Computed values

According to DD-PBE0 on HSE06 geometries, the $\mathrm{N_{O}}$–$\mathrm{N_{O}}$ center in C-type yttria (charge -1, spin 1/2, about C2 symmetry, nucleus: Y with 5 O at 2.25 to 2.35 Å and 1 N at 2.35 Å, 2.35 Å from the atom with the most spin, mean of 2 alike) (remark: this charge is never the stable one; the isotropic part lacks core polarization) has an isotropic hyperfine constant a of yttrium-89 of -28.5 MHz and an A$_{dip}$(⁸⁹Y) (A∥ = A$_{iso}$ + 2A_dip) of -5.09 MHz.